r2SCAN with half a core hole run on amorphous InGaZnO_x (In/Ga/Zn molar ratio 2/1/3), O atom (neighbours Zn at 1.97 Å (which has 4 O), In at 2.14 Å (5 O), Zn at 2.20 Å (4 O), In at 2.29 Å (6 O)), undefected host, quenched structure no. 4, broadening width 1 eV, energies corrected to reproduce the experimental peak in ZnO (remark: not checked against measurements; a learned potential made the glass) finished: oxygen K-edge photoabsorption cross section at peak 1 of 2 = 0.81 Mb, peak absorption cross section at the oxygen K edge (2nd peak out of 2) = 1.10 Mb
r2SCAN+rVV10 run on GaN(10-10) surface passivated with one fluorine atom on every top-layer gallium and one hydrogen atom on every top-layer nitrogen, etch step *NH + HI(g) → I (on 1 Ga) + *NH-H (HI splitting its H-I bond), cell area 0.99 nm² (remark: not checked against measurements) finished: adsorption energy ΔE_ads of the unreacted species (more negative = more strongly bound) = -0.48 eV, product energy minus the sum of the isolated reactant energies = 0.86 eV